DFT results

Compound; Case; Theory; Remark; Result
Ti on Hf's site near the interface of amorphous HfO2 on amorphous SiO2; 0.4 Å into the amorphous HfO2 from interface 2, at a site bonded to 7 O; HISS; "one site in one model; includes a wider rearrangement of the stack; not converged with the cell's size; the same calculation in HSE06 missed its lab check"; E(-1/-3) − E_V, with E_V of amorphous HfO2 5.35 eV
interstitial H near the a-HfO2/a-Al2O3 interface; 0.8 Å into the amorphous Al2O3 from interface 2, bonded to 1 O at charge +1, bonded to 2 Hf at charge -1; TASK; "one site in one model; not converged with the cell's size; its depth differs with its charge; the same calculation in HSE06 missed its lab check"; E(+1/-1) − E_V, with E_V of amorphous HfO2 2.91 eV